Computed values

transition-state theory on r2SCAN+rVV10 (no better than guessing on published processes) predicts that the initial uptake of dichlorobis(cyclopentadienyl)hafnium after the inhibitor bis(dimethylamino)dimethylsilane (100 Pa; a full layer wherever it stays) on clean Cu(111) compared with amorphous HfO2 with an OH density of 6.7 nm⁻² (under 10 Pa of precursor) (remark: this method missed its lab check on sticking probabilities; first steps on ideal surfaces, not a film's selectivity; one patch of a glass that a learned potential made; the limits are for a further step that takes 1 s or no time; this approach missed its lab check on selectivity; uptake on Cu(111) may be too high; uptake on HfO2 is rough) has a minimum log10 ratio of the uptake rate on Cu(111) to that on HfO2 at 150 °C of 13.1, a minimum log10 ratio of the uptake rate on Cu(111) to that on HfO2 at 250 °C of 8.3, a minimum log10 ratio of the uptake rate on Cu(111) to that on HfO2 at 350 °C of 6.6, an upper bound of log_10(r_Cu(111)/r_HfO2), r = uptake rate, at 150 °C of 16.3, an upper bound of log_10(r_Cu(111)/r_HfO2), r = uptake rate, at 250 °C of 13.6 and an upper bound of log_10(r_Cu(111)/r_HfO2), r = uptake rate, at 350 °C of 11.6.